DFT (r2SCAN) run on tetragonal TaTiC₂ (tantalum titanium carbide) (P4/mmm) finished: density of electronic states g(E) within roughly 0.2 eV on either side of the Fermi level = 0.276 states/eV per atom, ⟨v_F⟩ = 7.494 10⁵ m/s
SevenNet-l3i5 (machine-learned potential) run on orthorhombic NbWO₅ (niobium tungsten oxide) (Amm2) finished: highest Γ-point phonon frequency of the simulation cell = 817.1 1/cm